Calculated properties

[PBE0-D3(BJ)] gaseous ZnMe: Zn-C distance (centre to ligand) = 2.005 Å, intrinsic atomic orbital charge on the central Zn = 0.57 e, Bader charge on the central Zn = 0.32 e
[transition-state theory on HSE06-D3(BJ)//r2SCAN+rVV10] a-SiO2 slab with 4.1 surface OH per nm², reaction [C4H12NSi]* + Ru(PhEt)(Et-chd) → [C4H12NSi]Ru(PhEt)* + Et-chd (Ru(PhEt)(Et-chd) = (1-ethyl-1,4-cyclohexadiene)(ethylbenzene)ruthenium) at a full inhibitor layer of bis(dimethylamino)dimethylsilane (bound by SiMe2(NMe2)2 + H* → SiC4H12N* + C2H7N; 2.1 per nm²), less one molecule per cell,, 1.45 nm² supercell, gas pressure 10 Pa (remark: not checked against measurements; a spectator ligand has slipped on or left its metal; from a constrained structure, not a true saddle; one patch of a glass that a learned potential made; the reference layer relaxed to a lower form; the slab has a lower form; the true top may be higher; with estimated vibrations): log10 of the net rate per site in s⁻¹, ignoring competing reactions (150 °C) = -34.4, log10 of the net rate per site in s⁻¹, ignoring competing reactions (250 °C) = -28.3, log10 of the net rate per site in s⁻¹, ignoring competing reactions (350 °C) = -24.1
[rev-vdW-DF2//r2SCAN+rVV10] clean Ru(0001), reaction TiCl4 → TiCl3* + Cl* at a full inhibitor layer of acetylacetone (enol) (bound by Hacac → C5H7O2* + ½ H2; 2.5 per nm²), slab cell with a surface area of 1.57 nm² (remark: not checked against measurements; from a constrained structure, not a true saddle; other bonds change too; the inhibitors move aside, over an unknown barrier; the top may be a constrained point on the way into the layer): transition-state energy (relative to the separated reactants) = -0.37 eV, shift of the transition-state energy by the inhibitor (inhibited less uninhibited surface, each at its best site) = 2.40 eV
[BEEF-vdW on rescaled rev-vdW-DF2 geometries] molybdenum substituting for a single silicon atom 3.1 Å beneath the nickel-terminated (100) surface of delta-Ni2Si, unit cell with b < a < c (remark: the same calculation in rev-vdW-DF2 missed its lab check on pure metals; reference state: metastable, as a structure with a displaced host atom lies lower): segregation energy (from the like site 3.5 Å deep, negative if this site is favored) = 0.05 eV